orthorhombic Ga2InZnBa [Imm2]
functional: HSE12s
calculated band gap: 0.00 eV

MgZnS2 [Cc]
functional: hybrid DFT (HSE06)
calculated band gap: 3.85 eV

orthorhombic Fe4EuCaSi4 [Cmmm]
functional: SCAN+rVV10
calculated band gap: 0.00 eV

cubic TaBaO3 [Pm-3m]
functional: MS0
calculated band gap: 0.00 eV